First-principles data

Pb substituting for In in InAl5As3Sb3 (P3m1) (1 in 4) was studied in optB88-vdW (remark: doubtful: the moment doesn't fit the electron count, so bands are partly filled on this k-mesh), where its total magnetization of the cell equals 0.556 Bohr magnetons and its max. atomic spin moment ms equals 0.100 Bohr magnetons.